formula	system	theory	remark	result
reaction of the F⁻ anion with Ge(SiH3)2(OH)–SiH3 (model compound for SiGe) that cleaves the Ge–Si linkage in water	with 3 extra explicit water molecules and 1 M etchant, via an associative route	r2SCAN-D4/SMD//B3LYP-D4	this method missed its lab check; the change with temperature is unreliable; ωB97M-V's barriers for Ge and SiGe are far above those from measured etch rates	log10 of the pseudo-first-order Eyring rate constant per bond in s⁻¹ at 80 °C and 1 mol/L etchant -9.6
reaction of H3O⁺(aq) with the SiO2 model cluster Si(OH)2F-OSiH3 that hydrolyzes the Si–O bond	with 3 extra explicit water molecules and 1 M etchant, via an associative route	ωB97M-V/C-PCM//B3LYP-D4	this method missed its lab check; the change with temperature is unreliable; probably too high, as the hydronium must stay beside the bond	log10 of the pseudo-first-order Eyring rate constant per bond in s⁻¹ at 80 °C and 1 mol/L etchant -3.8; log10 of the pseudo-first-order Eyring rate constant per bond in s⁻¹ at 160 °C and 1 mol/L etchant -2.8
aqueous cleavage of the Zr-O bond of Zr(OH)3-OSi(OH)3 (a cluster model of a silicate of Zr) by acid hydrolysis with H3O⁺	with 3 extra water molecules treated explicitly, 1 mol L⁻¹ etchant, via hydrolysis	PBE0-D3(BJ)/SMD//B3LYP-D4	this method missed its lab check; the change with temperature is unreliable; the metal has fewer neighbors than in many solids, so may react far more easily than its film; the metal may hold too few waters; ωB97M-V's barriers on metals are below measured ones; forms with a further bridge, which can be much lower, were left out	log10 of the pseudo-first-order Eyring rate constant per bond in s⁻¹ at 80 °C and 1 mol/L etchant 4.7; log10 of the pseudo-first-order Eyring rate constant per bond in s⁻¹ at 160 °C and 1 mol/L etchant 6.0
Zr–N bond scission by HF(aq) in the Zr(OH)3-NHZr(OH)3 cluster model of an oxidized Zr nitride surface	extra explicit waters: 3, etchant: 1 M, path: new group binds to the metal first	PBE0-D3(BJ)/SMD//B3LYP-D4	this method missed its lab check; the change with temperature is unreliable; rough, as its top isn't a saddle; the metal has fewer neighbors than in many solids, so may react far more easily than its film; the metal may hold too few waters; ωB97M-V's barriers on metals are below measured ones; forms with a further bridge, which can be much lower, were left out	log10 of the pseudo-first-order Eyring rate constant per bond in s⁻¹ at 80 °C and 1 mol/L etchant 6.3
Si cluster model SiH2(SiH3)-H undergoing Si-H oxidation by H2O2 in water	extra explicit H2O: 3, etchant: 1 mol/L, mechanism: one-step oxidation	ωB97M-V/C-PCM//B3LYP-D4	this method missed its lab check; the change with temperature is unreliable	log10 of the pseudo-first-order Eyring rate constant per bond in s⁻¹ at 80 °C and 1 mol/L etchant -10.4
aqueous cleavage of the Si-N bond of Si(NHSiH3)2(OH)-NHSiH3 (a cluster model of silicon nitride) by NH2OH (by its O)	with 3 extra explicit water molecules and 1 M etchant, via an associative route	ωB97M-V/C-PCM//B3LYP-D4	this method missed its lab check; the change with temperature is unreliable; ωB97M-V's Si-N barriers are far below those from measured etch rates	log10 of the pseudo-first-order Eyring rate constant per bond in s⁻¹ at 80 °C and 1 mol/L etchant 0.3
reaction of the F⁻ anion with Sn(OH)2F–OSn(OH)3 (model compound for SnO2) that cleaves the Sn–O linkage in water	extra explicit waters: 3, etchant: 1 M, path: new group binds to the metal first	PBE0-D3(BJ)/SMD//B3LYP-D4	this method missed its lab check; the change with temperature is unreliable; the metal has fewer neighbors than in many solids, so may react far more easily than its film; the metal may hold too few waters; ωB97M-V's barriers on metals are below measured ones; forms with a further bridge, which can be much lower, were left out	log10 of the pseudo-first-order Eyring rate constant per bond in s⁻¹ at 80 °C and 1 mol/L etchant 5.4
cleavage of the Si–O bond in Si(CH3)(OH)2-OH, a molecular model of low-k organosilicate glass, by aqueous H3PO4	with 3 extra explicit water molecules and 1 M etchant, via an associative route	ωB97M-V/C-PCM//B3LYP-D4	this method missed its lab check; the change with temperature is unreliable	log10 of the pseudo-first-order Eyring rate constant per bond in s⁻¹ at 80 °C and 1 mol/L etchant 0.6; log10 of the pseudo-first-order Eyring rate constant per bond in s⁻¹ at 160 °C and 1 mol/L etchant 0.9
cleavage of the Si–O bond by aqueous OH⁻ in the Si(OH)3-OSiH3 cluster model of SiO2	with 2 extra explicit water molecules and 1 M etchant, via an associative route	PBE0-D3(BJ)/SMD//B3LYP-D4	this method missed its lab check; the change with temperature is unreliable	log10 of the pseudo-first-order Eyring rate constant per bond in s⁻¹ at 80 °C and 1 mol/L etchant 4.3
the aqueous cleavage of the Si-O bond of Si(CH3)2(OH)-OSi(OH)3 (a cluster model of a low-k organosilicate) by acid hydrolysis with H3O⁺	3 further explicit waters, etchant at 1 mol/L, associative path	ωB97M-V/C-PCM//B3LYP-D4	this method missed its lab check; the change with temperature is unreliable; probably too high, as the hydronium must stay beside the bond	log10 of the pseudo-first-order Eyring rate constant per bond in s⁻¹ at 80 °C and 1 mol/L etchant -2.6; log10 of the pseudo-first-order Eyring rate constant per bond in s⁻¹ at 160 °C and 1 mol/L etchant -1.6
Si–N bond cleavage by aqueous HF2⁻ in the silicon nitride cluster model Si(NH2)2F-NHSiH3	with 6 extra explicit water molecules and 1 M etchant, via an associative route	LC-ωPBE-D3(BJ)/SMD//B3LYP-D4	this method missed its lab check; the change with temperature is unreliable; probably overstates the barrier, as another protonated group would leave first; ωB97M-V's Si-N barriers are far below those from measured etch rates	log10 of the pseudo-first-order Eyring rate constant per bond in s⁻¹ at 80 °C and 1 mol/L etchant 5.4
Sn-O scission by HO2⁻(aq) (no O-O scission in the anion, SnO2 modeled as the cluster Sn(OH)3-OSn(OH)3)	extra explicit waters: 3, etchant: 1 M, path: new group binds to the metal first	ωB97M-V/C-PCM//B3LYP-D4	this method missed its lab check; the change with temperature is unreliable; the metal has fewer neighbors than in many solids, so may react far more easily than its film; the metal may hold too few waters; ωB97M-V's barriers on metals are below measured ones; forms with a further bridge, which can be much lower, were left out	log10 of the pseudo-first-order Eyring rate constant per bond in s⁻¹ at 80 °C and 1 mol/L etchant 6.7
Si-N hydrolysis reaction, assisted by H2PO4⁻, in aqueous etching of silicon nitride (modeled as a Si(NH2)3-N(SiH3)2 cluster)	with 3 extra explicit water molecules and 1 M etchant, via an associative route	r2SCAN-D4/SMD//B3LYP-D4	this method missed its lab check; the change with temperature is unreliable; probably overstates the barrier, as another protonated group would leave first; a lower path may exist; ωB97M-V's Si-N barriers are far below those from measured etch rates	log10 of the pseudo-first-order Eyring rate constant per bond in s⁻¹ at 80 °C and 1 mol/L etchant -5.2; log10 of the pseudo-first-order Eyring rate constant per bond in s⁻¹ at 160 °C and 1 mol/L etchant -1.6
the aqueous oxidation of the Si-Si bond of SiH2(OH)-SiH2PH2 (a cluster model of phosphorus-doped silicon) by HO2⁻	3 further explicit waters, etchant at 1 mol/L, multistep oxidation	PBE0-D3(BJ)/SMD//B3LYP-D4	this method missed its lab check; the change with temperature is unreliable	log10 of the pseudo-first-order Eyring rate constant per bond in s⁻¹ at 80 °C and 1 mol/L etchant 6.7
aqueous cleavage of the Si-Si bond of SiF-Si at a corner of a ten-atom cage cut from silicon and capped with H, as on a (111) face (a cluster model of silicon) by HF	with 3 extra explicit water molecules and 1 M etchant, via an associative route	r2SCAN-D4/SMD//B3LYP-D4	this method missed its lab check; the change with temperature is unreliable; a lower path may exist	log10 of the pseudo-first-order Eyring rate constant per bond in s⁻¹ at 80 °C and 1 mol/L etchant -4.0
aqueous cleavage of the Si-Si bond of SiH-Si at a corner of a ten-atom cage cut from silicon and capped with H, as on a (111) face (a cluster model of silicon) by water	model with 3 extra explicit waters, reacting associatively in pure water	LC-ωPBE-D3(BJ)/SMD//B3LYP-D4	this method missed its lab check; the change with temperature is unreliable	decadic logarithm of the Eyring–Polanyi rate per bond in s⁻¹ at 80 °C in neat water -10.9; decadic logarithm of the Eyring–Polanyi rate per bond in s⁻¹ at 160 °C in neat water -8.0
the aqueous cleavage of the Mo-O bond of MoO2(OH)-OMoO2OH (a cluster model of MoO3) by NH2OH (by its O)	3 further explicit waters, etchant at 1 mol/L, a path on which the metal first binds the new group	ωB97M-V/C-PCM//B3LYP-D4	this method missed its lab check; the change with temperature is unreliable; rough, as its top isn't a saddle; the metal has fewer neighbors than in many solids, so may react far more easily than its film; the metal may hold too few waters; ωB97M-V's barriers on metals are below measured ones; forms with a further bridge, which can be much lower, were left out	log10 of the pseudo-first-order Eyring rate constant per bond in s⁻¹ at 80 °C and 1 mol/L etchant 4.9
the aqueous cleavage of the Si-O bond of Si(NH2)2(OH)-OSiH3 (a cluster model of silicon oxynitride) by water (helped by H3PO4)	3 further explicit waters, etchant at 1 mol/L, associative path	r2SCAN-D4/SMD//B3LYP-D4	this method missed its lab check; the change with temperature is unreliable; probably overstates the barrier, as another protonated group would leave first	log10 of the pseudo-first-order Eyring rate constant per bond in s⁻¹ at 80 °C and 1 mol/L etchant 5.1; log10 of the pseudo-first-order Eyring rate constant per bond in s⁻¹ at 160 °C and 1 mol/L etchant 6.4
Si–Si scission in Si(OH)3-SiH3 (Si cluster model) by HO2⁻ in water without O–O scission	with 3 extra explicit water molecules and 1 M etchant, via an associative route	LC-ωPBE-D3(BJ)/SMD//B3LYP-D4	this method missed its lab check; the change with temperature is unreliable	log10 of the pseudo-first-order Eyring rate constant per bond in s⁻¹ at 80 °C and 1 mol/L etchant 3.6
the aqueous cleavage of the Si-O bond of Si(OCH3)2(CH=CH2)-OCH3 by OH⁻	3 further explicit waters, etchant at 1 mol/L, associative path	PBE0-D3(BJ)/SMD//B3LYP-D4	this method missed its lab check; the change with temperature is unreliable	log10 of the pseudo-first-order Eyring rate constant per bond in s⁻¹ at 80 °C and 1 mol/L etchant 0.0
the aqueous cleavage of the Si-C bond of Si(OH)2F-CH3 (a cluster model of a low-k organosilicate) by OH⁻	3 further explicit waters, etchant at 1 mol/L, associative path	DLPNO-CCSD(T)/CBS//B3LYP-D4 plus ωB97M-V/SMD solvation	this method missed its lab check; the change with temperature is unreliable	log10 of the pseudo-first-order Eyring rate constant per bond in s⁻¹ at 80 °C and 1 mol/L etchant -7.5
aqueous cleavage of the Ge-Ge bond of Ge(GeH3)(OH)2-GeH3 (a cluster model of germanium) by HF with HCl	3 additional explicit water molecules, 1 M preassociated etchant, associative pathway	LC-ωPBE-D3(BJ)/SMD//B3LYP-D4	this method missed its lab check; the change with temperature is unreliable; ωB97M-V's barriers for Ge and SiGe are far above those from measured etch rates	log₁₀(k_TST/s⁻¹) per bond (80 °C, [preassociated etchant] = 1 M) -12.1
the aqueous cleavage of the Si-C bond of SiF3-CH3 (a cluster model of a low-k organosilicate) by OH⁻	3 further explicit waters, etchant at 1 mol/L, associative path	LC-ωPBE-D3(BJ)/SMD//B3LYP-D4	this method missed its lab check; the change with temperature is unreliable	log10 of the pseudo-first-order Eyring rate constant per bond in s⁻¹ at 80 °C and 1 mol/L etchant -7.8
aqueous Si-Si cleavage reaction between HF and the Si(SiH3)2(OH)-SiH3 cluster model of silicon	with 2 extra explicit water molecules and 1 M etchant, via an associative route	LC-ωPBE-D3(BJ)/SMD//B3LYP-D4	this method missed its lab check; the change with temperature is unreliable	log10 of the pseudo-first-order Eyring rate constant per bond in s⁻¹ at 80 °C and 1 mol/L etchant -7.1
aqueous cleavage of the Si-O bond of Si(CH=CH2)(OH)2-OSiH3 (a cluster model of a low-k film or a silane's monolayer) by HF	with 3 extra explicit water molecules and 1 M etchant, via an associative route	PBE0-D3(BJ)/SMD//B3LYP-D4	this method missed its lab check; the change with temperature is unreliable	log10 of the pseudo-first-order Eyring rate constant per bond in s⁻¹ at 80 °C and 1 mol/L etchant 3.4
the aqueous cleavage of the Si-O bond of Si(OSiH3)2(OCH3)-OSiH3 (a cluster model of SiO2) by water (helped by H3PO4)	3 further explicit waters, etchant at 1 mol/L, associative path	LC-ωPBE-D3(BJ)/SMD//B3LYP-D4	this method missed its lab check; the change with temperature is unreliable	log10 of the pseudo-first-order Eyring rate constant per bond in s⁻¹ at 80 °C and 1 mol/L etchant -3.7; log10 of the pseudo-first-order Eyring rate constant per bond in s⁻¹ at 160 °C and 1 mol/L etchant -2.8
F⁻-induced scission of the Ge-H bond of GeH(GeH3)2-H (a Ge model cluster) in water	no further explicit waters, etchant at 1 mol/L, direct path with no adduct	PBE0-D3(BJ)/SMD//B3LYP-D4	this method missed its lab check; the change with temperature is unreliable; rough, as its top isn't a saddle; with so few waters the separated reactants lie too high, so the etchant seems too reactive; ωB97M-V's barriers for Ge and SiGe are far above those from measured etch rates	log10 of the pseudo-first-order Eyring rate constant per bond in s⁻¹ at 80 °C and 1 mol/L etchant -5.5
the aqueous cleavage of the Si-O bond of Si(OSiH3)(CH3)2-OSiH3 (a cluster model of a low-k organosilicate) by water	3 further explicit waters, in pure water, associative path	LC-ωPBE-D3(BJ)/SMD//B3LYP-D4	this method missed its lab check; the change with temperature is unreliable	decadic logarithm of the Eyring–Polanyi rate per bond in s⁻¹ at 80 °C in neat water -8.1; decadic logarithm of the Eyring–Polanyi rate per bond in s⁻¹ at 160 °C in neat water -5.9
cleavage of the Zr–O bond by aqueous HF2⁻ in the ZrF3-OZr(OH)3 cluster model of ZrO2	extra explicit waters: 3, etchant: 1 M, path: new group binds to the metal first	PBE0-D3(BJ)/SMD//B3LYP-D4	this method missed its lab check; the change with temperature is unreliable; the metal has fewer neighbors than in many solids, so may react far more easily than its film; the metal may hold too few waters; ωB97M-V's barriers on metals are below measured ones; forms with a further bridge, which can be much lower, were left out	log10 of the pseudo-first-order Eyring rate constant per bond in s⁻¹ at 80 °C and 1 mol/L etchant 5.3
splitting of the Si–Si linkage in Si(SiH3)(OH)2-SiH3 (a molecular model of silicon) by the combined action of HF and H3O⁺ in water	3 additional explicit water molecules, 1 M preassociated etchant, associative pathway	ωB97M-V/C-PCM//B3LYP-D4	this method missed its lab check; the change with temperature is unreliable	log₁₀(k_TST/s⁻¹) per bond (80 °C, [preassociated etchant] = 1 M) -5.4
aqueous oxidation of the Si-P bond of SiH2(OH)-PH2 (a cluster model of phosphorus-doped silicon) by peracetic acid	extra explicit H2O: 3, etchant: 1 mol/L, reaction type: multistep oxidation	ωB97M-V/C-PCM//B3LYP-D4	this method missed its lab check; the change with temperature is unreliable; B3LYP-D4 and ωB97M-V disagree, so the saddle may be misplaced	log10 of the pseudo-first-order Eyring rate constant per bond in s⁻¹ at 80 °C and 1 mol/L etchant -2.1
SiH2(GeH3)-GeH3 + OH⁻ + N(CH3)4⁺ reaction (aqueous, Si-Ge cleavage, SiGe cluster model)	3 additional explicit water molecules, 1 M preassociated etchant, associative pathway	ωB97M-V/C-PCM//B3LYP-D4	this method missed its lab check; the change with temperature is unreliable; a structure keeps a stray imaginary mode; the vibrations don't confirm a saddle; ωB97M-V's barriers for Ge and SiGe are far above those from measured etch rates	log₁₀(k_TST/s⁻¹) per bond (80 °C, [preassociated etchant] = 1 M) 5.6